According to SCAN, CTe2 in Cmce (at 2 GPa) (remark: doubtful: it includes the strain energy of another functional's geometry) has an enthalpy relative to the P42/mnm phase of -55.98 meV/atom.

At the rVV10 level, CSe2 (carbon diselenide) in P42/mnm (at 2 GPa, initial structure P41212) shows an enthalpy relative to the P42/mnm phase of -2.85 meV/atom.

At the PET-OMat-S (machine-learned potential) level, S (sulfur) in P41212 (at 4 GPa) (remark: doubtful: it includes the strain energy of another functional's geometry) shows an enthalpy relative to the P42/mnm phase of -21.41 meV/atom.

At the r²SCAN-L level, CS2 (carbon disulfide) in Cmce (at 1.5 GPa) (remark: doubtful: it includes the strain energy of another functional's geometry) shows an enthalpy relative to the P42/mnm phase of -19.29 meV/atom.